DFT results

r2SCAN+U gives triclinic TiV15O24 in P1, No. 1 (remark: the magnetic order is undecided) a largest atomic moment of 1.72 μB, a magnetisation of 0.14 T and a lead of parallel spins over the best other order of -11 meV per magnetic atom.